Computed values

[DFT-LDA] SrMg₅In₆ (010) surface (#65), 21.2 Å thin film (remark: doubtful: it includes the strain energy of another functional's geometry): surface formation energy = 0.84 J/m²
[r2SCAN meta-GGA] Pd₇Ag (#225), Ag(Pd)⁰ center (next to 12 Pd), 32 atoms per supercell: mean outward NN displacement Δr around the defect = 0.014 Å, displacement d_max of the most displaced host atom = 0.014 Å
[DFT (PBEsol)] La₃Cu₄Al₂In₂ (#42): V/N = 21.1 Å³ per atom
[r2SCAN meta-GGA] In₄GaP₄As (010) surface (#44), 4.1 Å thin film (remark: doubtful: it includes the strain energy of another functional's geometry): surface formation energy = 0.57 J/m²